First-principles data

RPBE//r2SCAN+rVV10 gives the removal of one surface atom as GeBr4(g) on pristine rutile GeO2(110) after adsorption of 3.7 HBr/nm² (A = 1.07 nm² per surface cell) (remark: not checked against measurements; an upper bound; sensitive to the slab's thickness) a minimum removal energy over the sites sampled, any ligands coming from the surface of 0.85 eV.